At the r²SCAN with spin–orbit coupling + a Boltzmann size-effect model level, Ta2Be in I4/mcm (averaged over orientations, single crystal with fully diffuse surfaces) (remark: not checked against measurements; its bulk resistivity comes from a calculation that missed its lab check) shows a ρ_film (5 nm, 295 K) of 47.4 μΩ·cm, a ρ_film (10 nm, 295 K) of 40.8 μΩ·cm, a ρ_film (20 nm, 295 K) of 37.6 μΩ·cm and a ρ_film (50 nm, 295 K) of 35.8 μΩ·cm.

According to r²SCAN + a Boltzmann size-effect model, hexagonal WRh3 in P6_3/mmc ((0001)-oriented single crystal, current direction [11-20], completely diffuse boundary scattering at the surfaces) (remark: not checked against measurements; its bulk resistivity comes from a calculation that missed its lab check) has a ρ_film (5 nm, 295 K) of 32.1 μΩ·cm, a ρ_film (10 nm, 295 K) of 27.7 μΩ·cm and a ρ_film (20 nm, 295 K) of 25.3 μΩ·cm.

According to r²SCAN + a Boltzmann size-effect model, tetragonal ZrCo2Si2 in I4/mmm ((111)-oriented single crystal, current direction [1-10], completely diffuse boundary scattering at the surfaces) (remark: not checked against measurements; its bulk resistivity comes from a calculation that missed its lab check) has a ρ_film (5 nm, 295 K) of 30.1 μΩ·cm, a ρ_film (10 nm, 295 K) of 23.9 μΩ·cm and a ρ_film (20 nm, 295 K) of 20.5 μΩ·cm.

According to r²SCAN + a Boltzmann size-effect model, orthorhombic Al2CuMg in Cmcm ((100)-oriented single crystal, current direction [001], completely diffuse boundary scattering at the surfaces) (remark: not checked against measurements; its bulk resistivity comes from a calculation that missed its lab check) has a ρ_film (5 nm, 295 K) of 10.9 μΩ·cm, a ρ_film (10 nm, 295 K) of 8.49 μΩ·cm and a ρ_film (20 nm, 295 K) of 7.06 μΩ·cm.

According to r²SCAN + a Boltzmann size-effect model, MnP-type palladium monosilicide in Pnma ((011)-oriented single crystal, current direction [100], completely diffuse boundary scattering at the surfaces) (remark: not checked against measurements; its bulk resistivity comes from a calculation that missed its lab check) has a ρ_film (5 nm, 295 K) of 19.6 μΩ·cm, a ρ_film (10 nm, 295 K) of 16.0 μΩ·cm and a ρ_film (20 nm, 295 K) of 14.0 μΩ·cm.

According to r²SCAN + a Boltzmann size-effect model, orthorhombic elemental gallium in Cmcm ((011)-oriented single crystal, current direction [100], completely diffuse boundary scattering at the surfaces) (remark: the lattice has imaginary phonons at 295 K in one or more functionals) has a ρ_film (5 nm, 295 K) of 18.8 μΩ·cm, a ρ_film (10 nm, 295 K) of 15.7 μΩ·cm and a ρ_film (20 nm, 295 K) of 14.0 μΩ·cm.

According to r²SCAN + a Boltzmann size-effect model, D022 vanadium trialuminide (J ⟂ [1-10] within the (111) surface plane, single crystal, diffuse surfaces with p = 0, Strukturbericht D0_22) (remark: not checked against measurements; its bulk resistivity comes from a calculation that missed its lab check) has a ρ_film (5 nm, 295 K) of 99.3 μΩ·cm, a ρ_film (10 nm, 295 K) of 69.6 μΩ·cm and a ρ_film (20 nm, 295 K) of 51.7 μΩ·cm.

According to r²SCAN + a Boltzmann size-effect model, orthorhombic MgNiGe in Pnma ((001) single crystal, in-plane transport perpendicular to [010], fully diffuse surface scattering (p = 0)) (remark: not checked against measurements; its bulk resistivity comes from a calculation that missed its lab check) has a ρ_film (5 nm, 295 K) of 47.4 μΩ·cm, a ρ_film (10 nm, 295 K) of 40.2 μΩ·cm and a ρ_film (20 nm, 295 K) of 35.8 μΩ·cm.

At the r²SCAN + a Boltzmann size-effect model level, B2 ScAg ((110)-oriented single crystal, current direction [001], completely diffuse boundary scattering at the surfaces) (remark: not checked against measurements; its bulk resistivity comes from a calculation that missed its lab check) shows a ρ_film (5 nm, 295 K) of 24.7 μΩ·cm, a ρ_film (10 nm, 295 K) of 21.9 μΩ·cm and a ρ_film (20 nm, 295 K) of 20.5 μΩ·cm.

According to r²SCAN + a Boltzmann size-effect model, tetragonal YRu2Si2 in I4/mmm ((100)-oriented single crystal, current direction [010], completely diffuse boundary scattering at the surfaces) (remark: not checked against measurements; its bulk resistivity comes from a calculation that missed its lab check) has a ρ_film (5 nm, 295 K) of 36.5 μΩ·cm, a ρ_film (10 nm, 295 K) of 27.8 μΩ·cm and a ρ_film (20 nm, 295 K) of 22.9 μΩ·cm.

According to PBEsol + a Boltzmann size-effect model, SrPt3Al2 in P6/mmm ((10-10) top surface, current in that plane and perpendicular to [0001], single crystal with fully diffuse surfaces) (remark: not checked against measurements; its bulk resistivity comes from a calculation that missed its lab check; the lattice has imaginary phonons at 295 K in one or more functionals) has a ρ_film (5 nm, 295 K) of 43.0 μΩ·cm, a ρ_film (10 nm, 295 K) of 36.3 μΩ·cm and a ρ_film (20 nm, 295 K) of 32.1 μΩ·cm.

According to r²SCAN + a Boltzmann size-effect model, hcp Mg in P63/mmc (averaged over orientations, single crystal with fully diffuse surfaces) has a ρ_film (5 nm, 295 K) of 13.2 μΩ·cm, a ρ_film (10 nm, 295 K) of 8.99 μΩ·cm, a ρ_film (20 nm, 295 K) of 6.62 μΩ·cm and a ρ_film (50 nm, 295 K) of 5.06 μΩ·cm.

According to r²SCAN + a Boltzmann size-effect model, cubic MgIn3 in Pm-3m ((001) single crystal, in-plane transport perpendicular to [100], fully diffuse surface scattering (p = 0)) (remark: not checked against measurements; its bulk resistivity comes from a calculation that missed its lab check) has a ρ_film (5 nm, 295 K) of 16.4 μΩ·cm, a ρ_film (10 nm, 295 K) of 12.4 μΩ·cm and a ρ_film (20 nm, 295 K) of 10.2 μΩ·cm.

At the r²SCAN + a Boltzmann size-effect model level, Ru2B3 in P63/mmc ((11-20) top surface, current along [1-100], single crystal with fully diffuse surfaces) (remark: not checked against measurements; its bulk resistivity comes from a calculation that missed its lab check) shows a ρ_film (5 nm, 295 K) of 24.7 μΩ·cm, a ρ_film (10 nm, 295 K) of 14.4 μΩ·cm and a ρ_film (20 nm, 295 K) of 9.13 μΩ·cm.

According to r²SCAN + a Boltzmann size-effect model, Ti2InC MAX phase ((0001)-oriented single crystal, current direction [11-20], completely diffuse boundary scattering at the surfaces) (remark: not checked against measurements; its bulk resistivity comes from a calculation that missed its lab check) has a ρ_film (5 nm, 295 K) of 13.5 μΩ·cm, a ρ_film (10 nm, 295 K) of 11.2 μΩ·cm and a ρ_film (20 nm, 295 K) of 9.81 μΩ·cm.

At the PBEsol + a Boltzmann size-effect model level, hexagonal HfRuP in P-62m ((11-20)-oriented single crystal, current direction [0001], completely diffuse boundary scattering at the surfaces) (remark: not checked against measurements; its bulk resistivity comes from a calculation that missed its lab check; the lattice has imaginary phonons at 295 K in one or more functionals; the mean free path is too short for Boltzmann transport to be reliable) shows a ρ_film (5 nm, 295 K) of 80.8 μΩ·cm, a ρ_film (10 nm, 295 K) of 79.2 μΩ·cm and a ρ_film (20 nm, 295 K) of 78.4 μΩ·cm.

At the r²SCAN + a Boltzmann size-effect model level, LiAg2Al in Fm-3m ((111) top surface, current along [10-1], single crystal with fully diffuse surfaces) (remark: not checked against measurements; its bulk resistivity comes from a calculation that missed its lab check) shows a ρ_film (5 nm, 295 K) of 13.4 μΩ·cm, a ρ_film (10 nm, 295 K) of 9.26 μΩ·cm and a ρ_film (20 nm, 295 K) of 6.95 μΩ·cm.

At the r²SCAN + a Boltzmann size-effect model level, Ca2MgPt2 in Immm ((011) top surface, current along [100], single crystal with fully diffuse surfaces) (remark: not checked against measurements; its bulk resistivity comes from a calculation that missed its lab check) shows a ρ_film (5 nm, 295 K) of 19.9 μΩ·cm, a ρ_film (10 nm, 295 K) of 14.1 μΩ·cm and a ρ_film (20 nm, 295 K) of 11.0 μΩ·cm.

According to r²SCAN + a Boltzmann size-effect model, hexagonal Re2C in P6_3/mmc ((10-10)-oriented single crystal, current direction [-12-10], completely diffuse boundary scattering at the surfaces) (remark: not checked against measurements; its bulk resistivity comes from a calculation that missed its lab check) has a ρ_film (5 nm, 295 K) of 25.0 μΩ·cm, a ρ_film (10 nm, 295 K) of 18.4 μΩ·cm and a ρ_film (20 nm, 295 K) of 14.7 μΩ·cm.

According to r²SCAN with spin–orbit coupling + a Boltzmann size-effect model, LuSi in Cmcm (averaged over orientations, single crystal with fully diffuse surfaces) (remark: not checked against measurements; its bulk resistivity comes from a calculation that missed its lab check) has a ρ_film (5 nm, 295 K) of 62.3 μΩ·cm, a ρ_film (10 nm, 295 K) of 47.0 μΩ·cm, a ρ_film (20 nm, 295 K) of 38.9 μΩ·cm and a ρ_film (50 nm, 295 K) of 34.3 μΩ·cm.

According to r²SCAN + a Boltzmann size-effect model, WC-type molybdenum monophosphide ((10-11) single crystal, in-plane transport perpendicular to [-12-10], fully diffuse surface scattering (p = 0)) (remark: not checked against measurements; its bulk resistivity comes from a calculation that missed its lab check) has a ρ_film (5 nm, 295 K) of 22.7 μΩ·cm, a ρ_film (10 nm, 295 K) of 16.6 μΩ·cm and a ρ_film (20 nm, 295 K) of 13.4 μΩ·cm.

According to r²SCAN + a Boltzmann size-effect model, cubic PtAg3 in Pm-3m ((110)-oriented single crystal, current direction [001], completely diffuse boundary scattering at the surfaces) (remark: not checked against measurements; its bulk resistivity comes from a calculation that missed its lab check) has a ρ_film (5 nm, 295 K) of 12.9 μΩ·cm, a ρ_film (10 nm, 295 K) of 8.03 μΩ·cm and a ρ_film (20 nm, 295 K) of 5.36 μΩ·cm.

According to r²SCAN + a Boltzmann size-effect model, D022 VNi3 ((111) single crystal, in-plane transport perpendicular to [1-10], fully diffuse surface scattering (p = 0)) (remark: not checked against measurements; its bulk resistivity comes from a calculation that missed its lab check) has a ρ_film (5 nm, 295 K) of 23.7 μΩ·cm, a ρ_film (10 nm, 295 K) of 18.1 μΩ·cm and a ρ_film (20 nm, 295 K) of 15.2 μΩ·cm.

According to r²SCAN + a Boltzmann size-effect model, L21 Ni2ScAl ((110)-oriented single crystal, current direction [1-10], completely diffuse boundary scattering at the surfaces) (remark: not checked against measurements; its bulk resistivity comes from a calculation that missed its lab check) has a ρ_film (5 nm, 295 K) of 31.1 μΩ·cm, a ρ_film (10 nm, 295 K) of 21.9 μΩ·cm and a ρ_film (20 nm, 295 K) of 17.3 μΩ·cm.